Q: What does r²SCAN+DMFT at 600 K with a fixed double counting, paramagnetic, from the conductivity under 0.5 eV give for CuAu-I-type MnPt?
A: The DMFT plasma frequency from the optical conductivity below 0.5 eV is 4.23 eV.

Q: What does phonons alone in r²SCAN, at 300 K give for CuRh4Sc3 (P4/mmm, #123) (spin-orbit: if heavy)?
A: The phonon-limited electrical resistivity at 300 K is 11.80 micro-ohm cm and the r2SCAN electron mean free path at 300 K, including any spin-orbit correction is 12.5 nm.

Q: What does r²SCAN+rVV10 give for Cl2NbSSe (P-1, #2)?
A: The B0 is 30 GPa.

Q: What does r²SCAN+rVV10 give for CsHg2Br4 (P-1)?
A: The mass density is 5.84 g/cm³, the signed distance to the hull of all other phases (positive above) is 36 meV atom⁻¹ and the energy of cohesion is 2.12 eV per atom.

Task: estimate the r²SCAN+rVV10 result for Ga2Se5(20-1) surface (C2/m, #12).
Answer: specific surface energy 0.15 J/m²

Q: What does AMSET (on r²SCAN's bands) give for Ag4O4Si (P4_2/n, #86)?
A: The electron drift mobility in the photodiode is 17.3 cm² V⁻¹ s⁻¹ and the mobility μp of holes in the photodiode material is 9.4 cm² V⁻¹ s⁻¹.

Q: What does HSE06 hybrid DFT give for LiNb2O5 (Cmcm, #63)?
A: The calculated minimum direct band gap is 0.72 eV, the calculated band gap with SOC is 0.63 eV, the mass density is 4.54 g/cm³ and the signed distance to the hull of all other phases (positive above) is 44 meV atom⁻¹.

Q: What does HSE06 hybrid DFT give for ordered LiSn0.5Si0.5S2 (I-42m, #121)?
A: The calculated Eg is 2.56 eV.

Q: What does HSE06 hybrid DFT give for Cu2ZnSiSe2S2 (P1)?
A: The calculated minimum direct band gap is 2.41 eV, the mass density is 4.63 g/cm³ and the signed distance to the hull of all other phases (positive above) is 5 meV atom⁻¹.

Q: What does HSE06 hybrid DFT give for ordered Zr0.75Ti0.25SnO3 (Pm, #6)?
A: The calculated band gap with SOC is 3.46 eV, the mass density is 5.81 g/cm³ and the signed distance to the hull of all other phases (positive above) is 148 meV atom⁻¹.

Q: What does HSE06 hybrid DFT give for anti-Ruddlesden-Popper OSb2Sr4?
A: The calculated Eg is 1.54 eV.

Q: What does r²SCAN+U give for O32VZr15 (P1, #1)?
A: The cell volume per atom is 11.7 Å³ per atom.

Q: What does r²SCAN, from the elastic constants give for ZnAlON (P3m1)?
A: The longitudinal sound velocity vl (polycrystalline average) is 7.98 km s⁻¹, the polycrystalline transverse sound velocity is 4.30 km s⁻¹ and the elastic Debye temperature is 642 K.

Q: What does r2SCAN meta-GGA give for Hg2O5Te (Pna2_1, #33)?
A: The magnetization M is 0.00 μB/atom.

Task: estimate the r²SCAN+DMFT at 600 K with J = 0.5 eV and a fixed double counting result for CsCl-type MnZn (j: 0.5, double counting: fixed, bands: r2scan, kelvin: 600).
Answer: resistivity change with the assumed scattering rate scaled by 0.1 6 %, paramagnetic-state power factor at 600 K from dynamical mean-field theory 0.0 μW/(cm K²) and κe(600 K) from paramagnetic DMFT 7.9 W m-1 K-1

Q: What does r2SCAN meta-GGA give for Fe4HfNb(100) surface (F-43m, #216)?
A: The work function is 4.09 eV.

Q: What does HSE06 hybrid DFT give for AgGa5S8 (P-42m, #111)?
A: The calculated minimum direct band gap is 2.58 eV, the calculated band gap with SOC is 2.32 eV, the mass density is 3.82 g/cm³ and the signed distance to the hull of all other phases (positive above) is 5 meV atom⁻¹.

Q: What does r²SCAN+rVV10 give for the (110) surface of BaTh2S5 (P21/c)?
A: The specific surface energy is 0.79 J/m².

Task: estimate the r2SCAN meta-GGA result for MgGa2SnN4 (Pc).
Answer: magnetization M 0.00 μB/atom

Task: estimate the r²SCANh result for ordered Sr0.5Ca1.5LaAsO6 (P1, #1).
Answer: static εr 17.0

Q: What does r2SCAN meta-GGA give for MgB7 (Imma)?
A: The elastic shear modulus is 195 GPa and the E is 435 GPa.

Task: estimate the HSE06, of the electrons alone, at long wavelengths result for O2Pr2Te (I4/mmm, #139).
Answer: n_max − n_min 0.239 and optical refractive index 2.455

Task: estimate the HSE06 hybrid DFT result for Cs2F6Ni (Fm-3m, #225).
Answer: calculated Eg 4.61 eV

Task: estimate the r²SCAN+rVV10 result for CoTa8 (I4/mmm, #139).
Answer: cell volume per atom 17.1 Å³ per atom